DFT results

| Formula | Case | Functional | Remark | Result |
|---|---|---|---|---|
| solid Mo(C6H9N2O)2O2 (C6H9N2O has SMILES CC(C)([O-])n1cccn1) | molecular crystal, space group Cc, 2 formula units per primitive cell | r2SCAN+rVV10//rev-vdW-DF2 | the same calculation in rev-vdW-DF2 missed its lab check on differences between like compounds | sublimation energy at 0 K without ZPE 162.9 kJ mol⁻¹; heat of sublimation at 298 K (approximated as static energy − 2RT) 157.9 kJ mol⁻¹ |
| sublimation Ga2(C3H7S)6(s) → Ga2(C3H7S)6(g) (C3H7S has SMILES CC(C)[S-]) | molecular crystal, space group P-1, 1 formula unit per primitive cell, hypothetical packing copied from the Al analogue, an ordered model of a disordered crystal | r2SCAN-D4//rev-vdW-DF2 | the same calculation in rev-vdW-DF2 missed its lab check on differences between like compounds | sublimation energy at 0 K without ZPE 143.2 kJ mol⁻¹; heat of sublimation at 298 K (approximated as static energy − 2RT) 138.3 kJ mol⁻¹; DFT-D4 dispersion term in the electronic sublimation energy 98.9 kJ mol⁻¹ |
| solid Ti(C7H9N)Br4 (C7H9N has SMILES Cc1cccc(C)n1) | molecular crystal, space group C2, 2 formula units per primitive cell | PBE0-D4//rev-vdW-DF2 | the same calculation in rev-vdW-DF2 missed its lab check on differences between like compounds | sublimation energy at 0 K without ZPE 115.9 kJ mol⁻¹; enthalpy of sublimation at 298 K 111.6 kJ mol⁻¹; DFT-D4 dispersion term in the electronic sublimation energy 107.6 kJ mol⁻¹ |
| solid Ru(C5Me5)(S2CNMe2)(CO) | molecular crystal, space group P-1, 4 formula units per primitive cell | PBE0-D4//rev-vdW-DF2 | the same calculation in rev-vdW-DF2 missed its lab check on differences between like compounds | sublimation energy at 0 K without ZPE 118.9 kJ mol⁻¹; heat of sublimation at 298 K (approximated as static energy − 2RT) 113.9 kJ mol⁻¹; DFT-D4 dispersion term in the electronic sublimation energy 120.6 kJ mol⁻¹ |
| solid Ti(C11H13N3)(NMe2)2 (C11H13N3 has SMILES CN(Cc1ccc[n-]1)Cc1ccc[n-]1) | molecular crystal, space group P212121, 4 formula units per primitive cell | PBE0-D4//rev-vdW-DF2 | the same calculation in rev-vdW-DF2 missed its lab check on differences between like compounds | sublimation energy at 0 K without ZPE 109.3 kJ mol⁻¹; heat of sublimation at 298 K (approximated as static energy − 2RT) 104.4 kJ mol⁻¹; DFT-D4 dispersion term in the electronic sublimation energy 112.4 kJ mol⁻¹ |
| sublimation 1/2 In2(C6H9F3NO)2(Me)4(s) → InC8F3H15NO(g) (C6H9F3NO has SMILES CC(C)(C)N=C([O-])C(F)(F)F) | molecular crystal, space group P21/c, 2 formula units per primitive cell, hypothetical packing copied from the Al analogue, an ordered model of a disordered crystal | PBE0-D4//rev-vdW-DF2 | the same calculation in rev-vdW-DF2 missed its lab check on differences between like compounds | sublimation energy at 0 K without ZPE 98.6 kJ mol⁻¹; heat of sublimation at 298 K (approximated as static energy − 2RT) 93.6 kJ mol⁻¹ |
| Al₂I₆(s) → Al₂I₆(g) | molecular crystal, space group P21/c, 2 formula units per primitive cell | r2SCAN-D4//rev-vdW-DF2 | the same calculation in rev-vdW-DF2 missed its lab check on differences between like compounds | sublimation energy at 0 K without ZPE 93.5 kJ mol⁻¹; enthalpy of sublimation at 298 K 88.6 kJ mol⁻¹; DFT-D4 dispersion term in the electronic sublimation energy 62.0 kJ mol⁻¹ |
| solid Tl(Me)3 | molecular crystal, space group P-1 | rev-vdW-DF2 | this method missed its lab check on differences between like compounds; this functional's sublimation energies depend on the pseudopotentials | sublimation energy at 0 K without ZPE 65.6 kJ mol⁻¹; enthalpy of sublimation at 298 K 58.2 kJ mol⁻¹; static sublimation energy without molecular relaxation 68.3 kJ mol⁻¹; negative of the monomer deformation energy in the crystal (−E_def) -2.7 kJ mol⁻¹ |
| solid Co(C8H17N4)2 (C8H17N4 has SMILES CN(C)N=CC=N[N-]C(C)(C)C) | molecular crystal, space group P-1, 2 formula units per primitive cell | PBE0-D4//rev-vdW-DF2 | the same calculation in rev-vdW-DF2 missed its lab check on differences between like compounds | sublimation energy at 0 K without ZPE 116.1 kJ mol⁻¹; heat of sublimation at 298 K (approximated as static energy − 2RT) 111.1 kJ mol⁻¹; DFT-D4 dispersion term in the electronic sublimation energy 128.7 kJ mol⁻¹ |
| sublimation Al3(NMe2)3H6(s) → Al3(NMe2)3H6(g) | molecular crystal, space group P21/c, 4 formula units per primitive cell | r2SCAN-D4//rev-vdW-DF2 | the same calculation in rev-vdW-DF2 missed its lab check on differences between like compounds | sublimation energy at 0 K without ZPE 92.7 kJ mol⁻¹; enthalpy of sublimation at 298 K 89.0 kJ mol⁻¹; DFT-D4 dispersion term in the electronic sublimation energy 50.8 kJ mol⁻¹ |
| solid Zn(C10H23B2N2)2 (C10H23B2N2 has SMILES CB1[C-](C)B(C)N(C(C)C)N1C(C)C) | molecular crystal, space group P-1, 3 formula units per primitive cell, an ordered model of a disordered crystal | r2SCAN-D4//rev-vdW-DF2 | the same calculation in rev-vdW-DF2 missed its lab check on differences between like compounds | sublimation energy at 0 K without ZPE 124.3 kJ mol⁻¹; heat of sublimation at 298 K (approximated as static energy − 2RT) 119.3 kJ mol⁻¹; DFT-D4 dispersion term in the electronic sublimation energy 90.5 kJ mol⁻¹ |
| sublimation of 1/4 mol of solid Nb₄F₂₀ to give 1 mol of gaseous NbF₅ | molecular crystal, space group C2/m, 1 formula unit per primitive cell | r2SCAN+rVV10//rev-vdW-DF2 | the same calculation in rev-vdW-DF2 missed its lab check on differences between like compounds | sublimation energy at 0 K without ZPE 110.3 kJ mol⁻¹; enthalpy of sublimation at 298 K 105.7 kJ mol⁻¹ |